| Compound | System | Method | Remark | ΔE_seg (bulk Mo substitutional reference, negative = exothermic segregation) [eV] |
|---|---|---|---|---|
| In at the Σ9 symmetric tilt boundary with GB plane (114) and tilt axis [1-10] in bcc Mo | Mo substitutional site, 1.3 Å off the boundary plane, 1 solute/0.84 nm² | r2SCAN | this method missed its lab check | -0.17 |